crystal; space group; system; theory; local magnetic moment on Os in the transition state [μ_B]; relaxation volume at the saddle point [Å^3]; nearest osmium-zirconium distance at the transition state [angstrom]
Zr; P63/mmc; Os migration by the vacancy mechanism, on Zr's site, paired with a vacancy of Zr; r²SCAN; 0; -18.7; 2.55